compound, case, functional, remark, result
reaction of [Pd(C3H4N2)(H2O)3]²⁺ with C3H4N2 in water to give [Pd(C3H4N2)2(H2O)2]²⁺ and H2O, "ligand, in any protonation state: imidazole", PBE0-D3(BJ)/SMD//B3LYP-D4 with no outer waters, the same calculation in ωB97M-V/SMD missed its lab check; the method's mean absolute error on like measurements is 10.0 log units, log10 of the association constant at 25 °C 13.7
displacement of 2 H2O from aqueous [Mn(C2O4)(H2O)4] by C2O4²⁻ to form [Mn(C2O4)2(H2O)2]²⁻, "ligand, in any protonation state: oxalate", PBE0-D3(BJ)/SMD//B3LYP-D4 with no outer waters, the same calculation in ωB97M-V/SMD missed its lab check; the method's mean absolute error on like measurements is 10.0 log units, log10 of the association constant at 25 °C 8.3
[Rh(H2O)6]^3+ + C6H4N3^- <=> [Rh(C6H5N3)(OH)(H2O)4]^2+ + H2O (aqueous), "ligand, in any protonation state: benzotriazole", ωB97M-V/SMD//B3LYP-D4 with no outer waters, this method missed its lab check; the method's mean absolute error on like measurements is 9.3 log units, log10 of the association constant at 25 °C 23.2; standard Gibbs free energy change for the reaction at 25 °C -132.5 kJ/mol
formation of [Ce(C5HF6O2)(H2O)6]²⁺ and 2 H2O from [Ce(H2O)8]³⁺ and C5HF6O2⁻ in aqueous solution, "ligand, in any protonation state: hexafluoroacetylacetonate", ωB97M-V/SMD//B3LYP-D4 with no outer waters, this method missed its lab check; the method's mean absolute error on like measurements is 9.3 log units, log10 of the association constant at 25 °C 6.1; standard Gibbs free energy change for the reaction at 25 °C -34.8 kJ/mol
reaction [Co(H2O)6]²⁺ + C8H4O4²⁻ ⇌ [Co(C8H4O4)(H2O)5] + H2O in aqueous solution, "ligand, in any protonation state: phthalate", LC-ωPBE-D3(BJ)/SMD//B3LYP-D4 with no outer waters, the same calculation in ωB97M-V/SMD missed its lab check; the method's mean absolute error on like measurements is 10.4 log units, log10 of the association constant at 25 °C 11.3
formation of [Rh(C5H7O2)(H2O)4]²⁺ and 2 H2O from [Rh(H2O)6]³⁺ and C5H7O2⁻ in aqueous solution, "ligand, in any protonation state: acetylacetonate", ωB97M-V/C-PCM//B3LYP-D4 with no outer waters, the same calculation in ωB97M-V/SMD missed its lab check, log10 of the association constant at 25 °C 40.7
aqueous equilibrium [Ce(H2O)8]³⁺ + C2F3O2⁻ ⇌ [Ce(C2F3O2)(H2O)8]²⁺, "ligand, in any protonation state: trifluoroacetate", r2SCAN-D4/SMD//B3LYP-D4 with no outer waters, "the same calculation in ωB97M-V/SMD missed its lab check; the method's mean absolute error on like measurements is 10.1 log units; Ce's f orbital was held fixed, which can move it by several kJ/mol", log10 of the association constant at 25 °C 3.5
[Pd(C2H7NO)(H2O)2]²⁺ + C2H7NO = [Pd(C2H7NO)2]²⁺ + 2 H2O (aqueous), "ligand, in any protonation state: ethanolamine", r2SCAN-D4/SMD//B3LYP-D4 with 12 explicit outer waters, the same calculation in ωB97M-V/SMD missed its lab check; the method's mean absolute error on like measurements is 2.9 log units, log10 of the association constant at 25 °C 10.4
complexation equilibrium [Ru(H2O)6]²⁺ + I⁻ ⇌ [RuI(H2O)5]⁺ + H2O in water, -, ωB97M-V/SMD//B3LYP-D4 with no outer waters, this method missed its lab check; the method's mean absolute error on like measurements is 9.3 log units, log10 of the association constant at 25 °C 6.5; standard Gibbs free energy change for the reaction at 25 °C -37.3 kJ/mol
the aqueous equilibrium [Cd(C3H4N2)(H2O)5]²⁺ + C3H4N2 ⇌ [Cd(C3H4N2)2(H2O)4]²⁺ + H2O, "ligand, in any protonation state: imidazole", LC-ωPBE-D3(BJ)/SMD//B3LYP-D4 with no outer waters, the same calculation in ωB97M-V/SMD missed its lab check; the method's mean absolute error on like measurements is 10.4 log units, log10 of the association constant at 25 °C 3.7
binding of C10H12N2O8⁴⁻ to [Fe(H2O)6]²⁺ in water to give [Fe(C10H12N2O8)]²⁻ and 6 H2O, "ligand, in any protonation state: ethylenediaminetetraacetate", PBE0-D3(BJ)/SMD//B3LYP-D4 with 12 explicit outer waters, the same calculation in ωB97M-V/SMD missed its lab check; the method's mean absolute error on like measurements is 3.3 log units, log10 of the association constant at 25 °C 33.3
[V(H2O)6]^3+ + H3SiO4^- <=> [V(H3SiO4)(H2O)5]^2+ + H2O (aqueous), "ligand, in any protonation state: silicate", ωB97M-V/C-PCM//B3LYP-D4 with no outer waters, the same calculation in ωB97M-V/SMD missed its lab check, log10 of the association constant at 25 °C 32.5
the aqueous equilibrium [Pd(C2H4NO2)(H2O)2]⁺ + C2H4NO2⁻ ⇌ [Pd(C2H4NO2)2] + 2 H2O, "ligand, in any protonation state: glycinate", LC-ωPBE-D3(BJ)/SMD//B3LYP-D4 with no outer waters, the same calculation in ωB97M-V/SMD missed its lab check; the method's mean absolute error on like measurements is 10.4 log units; a structure keeps a stray imaginary mode, log10 of the association constant at 25 °C 22.1
aqueous complex formation ([Cr(NO3)(H2O)5]^2+ + NO3^- = [Cr(NO3)2(H2O)4]^+ + H2O), "ligand, in any protonation state: nitrate", ωB97M-V/C-PCM//B3LYP-D4 with no outer waters, the same calculation in ωB97M-V/SMD missed its lab check, log10 of the association constant at 25 °C 8.0